Simulation summary

crystal, theory, remark, density ρ [g/cm3], average CN, mean nearest-neighbour bond distance [Å], energy of formation ΔE_f [eV atom⁻¹]
Fe69Ga19P12 metallic glass, r2SCAN, a learned potential made the glass, 7.385, 12.0, 2.588, -0.0720